Calculated properties

* cubic Cs3BiO3 in P213, no. 198, (100) face, Cs2O-terminated, with O beneath, from the bulk band edges: r2SCAN+rVV10 IP 3.57 eV
* tetragonal spinel manganese orthotitanate, (100) face, terminated by a half layer of O, with Mn3Ti beneath, from the bulk band edges: hybrid DFT (HSE06) IP 5.73 eV
* tetragonal Cd2SeS in I-42d, no. 122, (110) face, Cd2SeS-terminated, with Cd2SeS beneath, from the bulk band edges: hybrid DFT (HSE06) IP 6.45 eV
* monoclinic silver diphosphide in P21/c, no. 14, (10-1) face, Ag-terminated, with P beneath, from the bulk band edges: hybrid DFT (HSE06) IP 4.81 eV
* CuTi2(PO4)3 in R-3c, (01-12) surface, ending in half a plane of Cu over O, from the bulk band edges: DFT (r2SCAN) IP 6.05 eV
* La3BiO7 in Cmcm, (110) surface, ending in half a plane of O over 2 O and La, from the bulk band edges: DFT (r2SCAN) IP 5.55 eV
* monoclinic cesium sulfamate in P21/c, no. 14, (001) face, terminated by a half layer of H, with HO beneath, from the bulk band edges: hybrid DFT (HSE06) IP 7.02 eV
* monoclinic Cu3GaAl2Se6 in C2, no. 5, (111) face, terminated by 3 Cu, with 3 Se, 3 Cu, 3 Se and Ga2Al beneath, from the bulk band edges: hybrid DFT (HSE06) IP 5.69 eV
* suredaite (PbSnS3), (100) face, Pb-terminated, with S beneath, from the bulk band edges: r2SCAN+rVV10 IP 5.71 eV
* olivine LiMgAsO4, (010) face, terminated by a half layer of Li, with O beneath, from the bulk band edges: hybrid DFT (HSE06) IP 8.24 eV
* SrRuF6 in P-1, (01-1) surface, ending in F over F, F and SrRu, from the bulk band edges: hybrid DFT (HSE06) IP 8.39 eV
* Ga4SnSb2Se in I-42m, (001) surface, ending in half a plane of Ga over SnSe, from the bulk band edges: hybrid DFT (HSE06) IP 4.59 eV